Within vdW-DF3-opt2, tetragonal TiTlAuAg2S4 in P-42m, tetragonal (remark: doubtful: the cell and its end members may not have kept one structure) is found to have an energy of mixing from Ag3TlTiS4 and Au3TlTiS4 in the P-43m structure of 0.248 meV/atom.